DFT results

formula & symmetry & system & theory & remark & result \\
\hline
ZrNbTi$_{2}$V$_{2}$Ru$_{2}$ & P-4m2 & - & r²SCAN & - & formation energy -0.33 eV per atom \\
Ba$_{2}$LaTaO$_{6}$ & R-3 & -1.5% (11-20) biaxial strain, out-of-plane dimension fixed & HSE & - & mean distance to the nearest neighbour 2.157 Å \\
Sr$_{4}$CoAg$_{3}$ & R-3m & - & PET-OMat-S (machine-learned potential) & not the ground state & bulk modulus 26 GPa \\
hcp copper & P6$_{3}$/mmc & - & MEAM (force field) & - & lowest optical phonon at the zone centre (negative if imaginary) 110.1 cm⁻¹ \\
HfSeH$_{2}$ & R3m & - & vdW-DF2 & without LO-TO splitting & highest zone-center phonon frequency 1326 cm⁻¹ \\
Ce2Cu2O2TeS & Imma & - & HSEsol & - & net magnetic moment 0.25 μB per atom \\
BaScAuSe3 & P21/m & - & r²SCAN & - & formation energy -1.62 eV per atom \\
Cs$_{2}$SnF$_{2}$Br$_{2}$Cl$_{2}$ & Fmmm & constrained to the Cs$_{2}$GeF$_{2}$Br$_{2}$Cl$_{2}$ lattice & HSE & - & computed smallest direct gap 4.176 eV \\
ordered Mg$_{0.25}$Cd$_{0.75}$S$_{0.75}$Se$_{0.25}$ & Fmm2 & - & GGA-PBEsol & - & volume 19.9 Å³ per atom \\
Pb3HgS4 & P-43m & - & r²SCAN & - & computed band gap 0.24 eV \\
Zr$_{2}$NbRh$_{2}$ & Immm & - & BEEF-vdW & - & formation energy -0.45 eV per atom \\
hafnium nitride iodide & P4/nmm & constrained to the UNI lattice & MS-B86bl & - & computed smallest direct gap 2.039 eV \\